Within BEEF-vdW, tetragonal Ni₅Pd₃ in P4/mmm is found to have a V/N of 13 Å3/atom. orthorhombic GaCu₂AuTe₄ in Amm2 was studied in GGA-PBEsol, where its V/N equals 27 Å3/atom. hexagonal Ni₅Co in P-62m was studied in r²SCAN, where its transverse sound velocity vt of the polycrystalline aggregate equals 3.079 km/s and its Debye temperature derived from elastic moduli equals 468.6 K. CaInF6 in Fm-3m was studied in r²SCAN, where its density of states within about 0.2 eV of the Fermi energy equals 1.745 states/eV per atom, its modulus of rigidity (Hill average) equals 13.49 GPa, its isotropic Young's modulus in the Voigt–Reuss–Hill (VRH) scheme equals 37.39 GPa, its elastic stiffness c11 equals 130.5 GPa, its elastic stiffness c12 equals 16.32 GPa and its elastic stiffness c44 equals 1.86 GPa.